1. Mg4SiS6 (Cc): DFT-r2SCAN powder SHG coefficient 0.94 pm/V, maximum SHG coefficient d for parallel pump and harmonic polarizations 1.82 pm/V, Miller's delta 0.028 pm/V
2. Cs2Te3 (Cmc2_1): DFT-r2SCAN powder SHG coefficient 539 pm/V, maximum SHG coefficient d for parallel pump and harmonic polarizations 906 pm/V, Miller's delta 1.968 pm/V
3. NaH2PO4·H2O (Pna2_1): DFT-r2SCAN powder SHG coefficient 0.19 pm/V, maximum SHG coefficient d for parallel pump and harmonic polarizations 0.40 pm/V, Miller's delta 0.111 pm/V
4. In2Se5 (Cc): DFT-r2SCAN powder SHG coefficient 38.3 pm/V, maximum SHG coefficient d for parallel pump and harmonic polarizations 91.9 pm/V, Miller's delta 0.127 pm/V
5. ordered ZnSn0.5Si0.5N2 (Pmn2_1): DFT-r2SCAN powder SHG coefficient 1.81 pm/V, maximum SHG coefficient d for parallel pump and harmonic polarizations 4.36 pm/V, Miller's delta 0.018 pm/V
6. SnB4O7 (Pmn21): DFT-r2SCAN powder SHG coefficient 1.81 pm/V, maximum SHG coefficient d for parallel pump and harmonic polarizations 2.20 pm/V, Miller's delta 0.087 pm/V
7. stibnite Sb2S3 (Pnma): r2SCAN+rVV10 powder SHG coefficient 0.00 pm/V, maximum SHG coefficient d for parallel pump and harmonic polarizations 0.00 pm/V
8. ScInS3 (Cmc2_1): DFT-r2SCAN powder SHG coefficient 12.2 pm/V, maximum SHG coefficient d for parallel pump and harmonic polarizations 17.4 pm/V, Miller's delta 0.087 pm/V